Computed values

(101) facet of SiO<sub>2</sub> (α-cristobalite) terminated by NH<sub>2</sub> at an areal density of 4.9 nm⁻², band of the symmetric N-H stretch of hydrogen-bonded NH2 bonded to Si (one mode per cell) at the reacting site after the step N-H* + Hf(NEtMe)4 → N-Hf(NEtMe)3* + HNEtMe, supercell cross-section 1.6 nm² by rev-vdW-DF2 (remark: such values missed their lab check in r2SCAN+rVV10; one of several forms of this termination; the product may have lower forms) → harmonic frequency ω 3308 cm⁻¹
(110)-oriented silicon with hydrogen surface termination outside the reaction site, band of the scissor of SiH2 bonded to Cl and Ge (one mode per cell) at the reacting site after the step SiH2Cl2(g) → SiH2Cl* + Cl* (at two bonded surface atoms (bare Ge and bare Ge)), supercell cross-section 1.3 nm² by r2SCAN+rVV10 (remark: the product may have lower forms) → harmonic frequency ω 928 cm⁻¹, harmonic wavenumber ν̃ of the deuterated analogue (D instead of H) 670 cm⁻¹